Calculated properties

compound, symmetry, case, functional, remark, quadrupolar coupling constant of ⁹¹Zr [MHz], Voronoi spin population of the atom [electrons]
monoclinic ZrO2, P21/c, "N on O's site next to interstitial F, charge -1, spin 1/2, on the O site with 3 Zr at a mean 2.09 Å, about C1 symmetry, nucleus: Zr with 7 O at 2.05 to 2.29 Å, 4.4 Å from the atom with the most spin", DD-PBE0 on HSE06 geometries, this charge is never the stable one, -29.6, 0.004